Simulation summary

According to HSE06, Cu$_{2}$Sr$_{5}$O$_{8}$ (101) in No. 139 (terminated by a half-occupied layer of O, with 2 Sr beneath, from the bulk band edges) has a CBM depth below vacuum of 3.80 eV.
At the HSE06 level, Sn$_{2}$Ag$_{3}$Ge$_{3}$P$_{6}$ (100) in No. 217 (terminated by a half-occupied layer of Ge, with 2 Sn beneath, from the bulk band edges) shows a CBM depth below vacuum of 4.10 eV.
According to r2SCAN, SnIn$_{2}$CaO$_{6}$ (11-20) in No. 146 (O-terminated, with O, O and CaIn$_{2}$Sn beneath, from the bulk band edges) has a CBM depth below vacuum of 4.58 eV.
At the HSE06 level, C$_{12}$H$_{8}$N$_{4}$S$_{4}$Zn (110) in No. 15 (H-terminated, with S (out of CS), S, C (out of CS), S and C beneath, from the bulk band edges) shows a CBM depth below vacuum of 2.46 eV.
At the r²SCAN+rVV10 level, SnAg$_{2}$SiTe$_{4}$ (001) in No. 42 (terminated by a half-occupied layer of Ag, with 2 Te beneath, from the bulk band edges) shows a CBM depth below vacuum of 4.40 eV.
At the r2SCAN level, PtZnMgO$_{4}$ (001) in No. 74 (Pt$_{2}$O$_{4}$-terminated, with Zn beneath, from the bulk band edges) shows a CBM depth below vacuum of 4.59 eV.
According to r2SCAN, the (110) surface of YAgHfS4 in Imma (ending in half a plane of Ag over S, from the bulk band edges) has a CBM depth below vacuum of 4.39 eV.
According to HSE06, SnZnMgF$_{6}$ (10-11) in No. 149 (F-terminated, with F and Mg beneath, from the bulk band edges) has a CBM depth below vacuum of 2.49 eV.
According to r2SCAN, VNa$_{5}$O$_{5}$ (100) in No. 57 (terminated by a half-occupied layer of Na$_{2}$O$_{2}$, with 2 O beneath, from the bulk band edges) has a CBM depth below vacuum of 1.44 eV.
According to HSE06, NiO$_{2}$ (0001) in No. 166 (O-terminated, with Ni beneath, from the bulk band edges) has a CBM depth below vacuum of 6.90 eV.
At the HSE06 level, Al$_{2}$GaCu$_{3}$Se$_{6}$ (111) in No. 5 (terminated by 3 Se, with 3 Al, 3 Se and Ga$_{2}$Al beneath, from the bulk band edges) shows a CBM depth below vacuum of 4.00 eV.
According to HSE06, Ga$_{2}$S$_{3}$ (110) in No. 44 (S-terminated, with Ga beneath, from the bulk band edges) has a CBM depth below vacuum of 4.17 eV.